First-principles data

AlMe3 adsorbed on bare rutile TiO2(110), coverage 0.87 per nm², intact | RPA@PBEsol//r2SCAN+rVV10 (remark: not checked against measurements; partly dissociated, with a bond stretched by over 18%; depends on the slab's thickness; counts from the monomer, though the vapour can be largely dimers; at best metastable, as a reacted form is lower in r2SCAN+rVV10) | E_ads (negative for stable adsorption): -1.33 eV
otherwise pristine Si(001)-2×1 surface except for one Sn atom located just underneath the site, reaction Cl* + H* → HCl(g) (recombinative desorption) at the two atoms of one dimer (Si-Cl and Si-H), surface cell area 2.36 nm² | transition-state theory on r2SCAN+rVV10 (remark: this method missed its lab check on barriers; the products lie above the transition state; the saddle may be that of another motion) | log10 of the rate coefficient for crossing the barrier, in s⁻¹, at 400 °C: -4.9 | log10 of the rate coefficient for crossing the barrier, in s⁻¹, at 600 °C: -0.4 | log10 of the rate coefficient for crossing the barrier, in s⁻¹, at 800 °C: 2.4 | log10 of the rate coefficient for crossing the barrier, in s⁻¹, at 1000 °C: 4.3
a free-standing (11-20) film of 6 cation layers cut from α (corundum, R-3c) Al2O3, indexed on a 4.8 × 4.8 × 13.0 Å cell, with 5 H2O taken up on each face per 36 Å² cell | r2SCAN on r2SCAN+rVV10 geometries (remark: the same calculation in r2SCAN+rVV10 missed its lab check) | E_surf (mean of both faces, relative to the crystal and free H2O at 0 K): -0.75 J m-2 | [E(slab + n H₂O) − E(bare slab) − n E(H₂O)]/n: -1.348 eV
the aqueous cleavage of the Ga-O bond of Ga(OH)2(H2O)-OGa(OH)2(H2O) (a cluster model of Ga2O3) by HF with H3O⁺, 3 further explicit waters, etchant at 1 mol/L, its parts already together, a path on which the metal first binds the new group | LC-ωPBE-D3(BJ)/SMD//B3LYP-D4 (remark: this method missed its lab check; includes the metal's uptake of water; the metal may hold too few waters; forms with a further bridge, which can be much lower, were left out) | Gibbs free energy of the reactant complex relative to the separated reactants at 25 °C: -31.1 kJ mol⁻¹ | ΔG‡(TS1) vs. separated reactants (Ga–F formation, 25 °C): -7.7 kJ mol⁻¹ | Gibbs free energy of the intermediate (bond intact, new non-water ligand on the metal) relative to the separated reactants at 25 °C: -75.6 kJ mol⁻¹ | free energy of the second transition state (Ga–O bond breaking and hydrogen transfer) with respect to the isolated reactants at 25 °C: -26.2 kJ mol⁻¹ | Gibbs free energy of the product complex relative to the separated reactants at 25 °C: -41.4 kJ mol⁻¹
La replacing Ta in the TaN(001) / a-Al₂O₃ / TaN(001) stack with 4.8 O atoms per nm² in excess, 0.8 Å from the outermost electrode layer at interface 1, site with 5 N + 1 O nearest neighbours, areal density 8.0×10¹³ cm⁻² | LAK (remark: one site in one model; includes a wider rearrangement of the stack; only its sign was checked against measurements) | change in n-type Schottky barrier height, ΔSBH_n (positive with rising EWF): -0.14 eV
layered hexagonal (held flat) Al0.83Sc0.17N with La on 12.5% of the cation sites, stress-free, one quasi-random Al34Sc8La6N48 cell | HSE06 on r2SCAN+rVV10 geometries (remark: this method missed its lab check) | calculated band gap E_g (counting any defect levels): 2.68 eV
free-standing (010) slab of polar orthorhombic (Pca21) Hf₀.₅Zr₀.₅O₂ with 6 cation layers, polar c axis, alternating Hf and Zr planes, 1 O adsorbed as peroxide on each surface per 27 Å² cell | r2SCAN+rVV10 (remark: not checked against measurements; the k-mesh can miss a band edge) | EA (bulk band edge, higher-vacuum-level surface): 3.20 eV | depth of the bulk conduction band minimum below vacuum on the lower-vacuum-level side: 3.09 eV
unpassivated silicon (100) in the p(2×2) tilted-dimer structure, C atom (bonded to 3 H and C; one of 3 alike) of intact adsorbed tBuNH2, θ = 0.85 nm⁻² | r2SCAN ΔSCF on r2SCAN+rVV10 geometries | BE(C 1s) relative to E_vac of the surface prior to adsorption (single-line experimental calibration): 290.25 eV
rock salt GaN with Lu on 8.33% of the cation sites, stress-free, one quasi-random Ga44Lu4N48 cell | r2SCAN+rVV10 | cell volume normalised by the number of cation sites: 19.39 Å³
monoclinic hafnium dioxide, Niᵢ center, charge +3, spin 1/2, about C1 symmetry, nucleus: Hf with 7 O at 2.02 to 2.23 Å and 1 Ni at 2.56 Å, 2.56 Å from the atom with the most spin | r2SCAN on HSE06 geometries | Voronoi spin population of the atom: -0.002 electrons
Ag (elemental silver) (No. 225), Ag-site Te at the (111) ISF, bulk site taken as the zero of energy | PBEsol on rescaled r2SCAN geometries (VASP) (remark: not checked against measurements) | segregation energy in a hexagonally stacked layer 1.2 Å from the fault centre: -0.096 eV | site energy ΔE in a cubic (ABC) stacking environment, 3.6 Å from the central plane of the planar defect: -0.050 eV
non-crystalline InGaZnO₄, In atom (neighbours O at 2.05, 2.11, 2.11, 2.21 and 2.38 Å; nearest metal Ga at 3.02 Å; 2.8 Å from the defect) at an O vacancy holding one H (charge 0; as H on metal; the missing O was bonded to 3 In and 1 Zn; nearest metals In at 2.1 Å, Zn at 2.3 Å, In at 2.5 Å, In at 2.8 Å and Ga at 3.0 Å) | r2SCAN meta-GGA (remark: not checked against measurements; a learned potential made the glass; this method's Ga and In couplings were 30 to 70% too small in two measured radicals; the isotropic part lacks core polarization; this form is never the stable one in HSE06) | isotropic hyperfine parameter a for In-115: 149 MHz | ¹¹⁵In hyperfine interaction along the principal axis of weakest coupling: 146 MHz | principal hyperfine parameter A_ii of ¹¹⁵In (second largest in magnitude): 146 MHz | principal ¹¹⁵In hyperfine coupling constant of greatest magnitude: 155 MHz
α-cristobalite SiO2(101) with 4.9 single silanols per nm², etch step (*O)2TiF2 + HCl(g) → (*O)TiClF2 + *OH (HCl breaking the Ti-O back bond; once the site has reacted with 1 HF; Ti in place of the reacting Si atom; the site also has a dative bond to *OH), 1.63 nm² cell | r2SCAN+rVV10 | energy of the highest occupied state of the initial slab, referenced to vacuum: -8.30 eV | LUMO level of the slab before the etch step (E_vac = 0): -3.74 eV | change in the slab's outward dipole per simulation cell from the unreacted surface to the products before desorption: 0.18 e Å
B-tantalum(V) oxide, Ag_Ta center | r2SCAN meta-GGA (remark: this charge state isn't settled) | distance between Ag and its nearest neighbor O in the +4 charge state: 1.94 Å | Δr(Ag) from the lattice site, q = +4: 0.30 Å
glassy MgSiO₃, reaction Si-O + NH3 → Si-NH2 + H-O of one molecule with one Si-O bond, one representative 1.61 Å bond forming angles of 82°, 99° and 113° at O, with 4 O ligands on the attacked Si and 1 Si and 3 Mg on the leaving O | r2SCAN+rVV10 (remark: this method missed its lab check on reaction energies; a learned potential made the glass; other bonds change too; the search is unsure in glasses with a metal; the attacked bond doesn't fully break) | reaction free energy (25 °C, 1 bar of each gas): 1.96 eV | reaction free energy (400 °C, 1 bar of each gas): 2.61 eV | reaction free energy (900 °C, 1 bar of each gas): 3.44 eV
gas-phase ion-pair formation e⁻ + AlMe(O2CH) → AlMe⁺ + O2CH⁻ + e⁻ | CCSD(T)//ωB97X-D3(BJ) (remark: not checked against measurements) | thermochemical reaction threshold ΔE(0 K): 8.57 eV
N on O's site with added H near the interface of amorphous HfO2 on amorphous InGaZn4O7, 2.7 Å into the amorphous InGaZn4O7 from interface 1 | r2SCAN meta-GGA (remark: one site in one model; the glass itself may hold the carrier; the passivant doesn't stay bonded at the defect; includes a wider rearrangement of the stack; the same calculation in HSE06 missed its lab check) | +4/0 trap level above the valence band edge of amorphous InGaZn₄O₇: 0.66 eV
OH-terminated wz-CoO(0001), 5.7 bridge-bonded OH per nm², a model for cobalt's native oxide, reaction [C2H3O2]* + MoO2Cl2 → Cl* + [C2H3O2]MoO2Cl* at a full inhibitor layer of acetic acid (bound by AcOH + OH* → C2H3O2* + H2O; 5.7 per nm²), less one molecule per cell,, 1.40 nm² periodic slab, gas held at 10 Pa | transition-state theory on rev-vdW-DF2//r2SCAN+rVV10 (remark: not checked against measurements; from a constrained structure, not a true saddle; the product can fall back, so it assumes a further step that takes 1 s; this method nearly closes the oxide's gap; with estimated vibrations) | log10 of the net rate per site in s⁻¹ at 250 °C, for this reaction in the absence of competing ones: -10.8 | log10 of the net rate per site in s⁻¹ at 400 °C, for this reaction in the absence of competing ones: -9.5 | log10 of the net rate per site in s⁻¹ at 550 °C, for this reaction in the absence of competing ones: -10.1
TiCpCl3 dechlorination (TiCpCl3* + Al(CH₃)₂Cl* → TiCpCl2* + Al(CH₃)₂Cl₂*) on the Al termination of γ-TiAl(110) | RPBE//rev-vdW-DF2 (remark: this method puts whole depositions too far uphill; may include the slab's own magnetism) | reaction energy with each species adsorbed separately: -0.57 eV
bond-breaking step that turns adsorbed CH₂OH into adsorbed CHOH plus hydrogen adatom on Al/Ni-terminated NiAl(110) | r2SCAN+rVV10//rev-vdW-DF2 (remark: not checked against measurements) | reaction energy with each species adsorbed separately: 0.23 eV
hydrogen interstitial defect in amorphous In-Ga-Zn oxide of metal composition In:Ga:Zn = 2:3:1, charge +1, hydroxyl O bonded to Ga at 1.96 and 2.09 Å and In at 2.19 Å, next O at 1.7 Å from H | r2SCAN meta-GGA (remark: a learned potential made the glass; this method's wavenumbers just missed their lab check) | harmonic O–H stretch wavenumber: 3214 cm⁻¹ | O–H bond length: 0.989 Å | Bader charge on H: 0.64 e
rutile TiO₂ supercell (16 formula units) containing 1 interstitial H plus 1 Sc substituting for Ti, minimum-energy configuration among those tried, relaxed to σ = 0, SG P1, ideal rutile axes a ≤ b, one domain, 0 K, constant strain | DFT-LDA (remark: the same calculation in r2SCAN+rVV10 missed its lab check; the rutile cell can't hold a distortion that may lower it; functionals disagree on how polar it is; the cell is polar, so this may be a frozen ferroelectric's response; undoped rutile TiO2 comes out much too soft) | dielectric constant along c between fields of ±1 MV/cm: 211 | field-induced polarization at 1 MV/cm along c (stiffer field polarity): 16.51 μC/cm2 | U_stored (1 MV/cm, E ∥ c, stiffer polarity): 7.52 J/cm³ | field-induced polarization at 1 MV/cm along c (softer field polarity): 20.72 μC/cm2 | ESD at 1 MV/cm (along c, softer polarity): 9.49 J/cm³
V₂N (divanadium nitride) (No. 162), Ru_N center, most stable of the symmetry-inequivalent sites, chemical-potential limits from the pure elements or the onset of spontaneous vacancies, other compounds neglected | optB86b-vdW on r2SCAN geometries (remark: not checked against measurements) | solution energy of Ru under V-rich conditions, relative to bulk Ru: 3.42 eV | solution energy of Ru under N-rich conditions, relative to bulk Ru: 6.70 eV
gaseous CH2CHO, name: vinoxy radical | CCSD(T)//ωB97X-D3(BJ) | adiabatic electron affinity (AEA): 1.80 eV